Calculated properties

Formula	Symmetry	Method	Volume [Å³ per atom]
Pb(SeO3)2	P2_1/c, No. 14	r²SCAN	16.2